H elimination from adsorbed Ru(dmbd)(CO)3, Ru(dmbd)(CO)3* → Ru(CH3C(CH)C(CH2)CH3)(CO)3* + H*, on Ru(0001) at a CO precoverage of 3.8 nm⁻², 1.59 nm² cell, dmbd: 2,3-dimethylbutadiene | optB88-vdW//rev-vdW-DF2 (remark: the same calculation in rev-vdW-DF2 missed its lab check on clean surfaces' barriers; the clean surface's value is doubtful) | transition-state destabilization relative to the clean surface, both energies referenced to the gas (positive = less stable) 0.00 eV
O abstraction from HCOOH* forming CHOH* and O* on Rh(111) functionalized with 1.9 acac per nm², 1.57 nm² cell, acac: acetylacetonate | optB88-vdW//rev-vdW-DF2 (remark: the same calculation in rev-vdW-DF2 missed its lab check on clean surfaces' barriers; the barrier may be too high, as the path starts above the reactants' lowest state; the clean surface's value is doubtful; the clean surface's cell may differ in width) | transition-state destabilization relative to the clean surface, both energies referenced to the gas (positive = less stable) -0.01 eV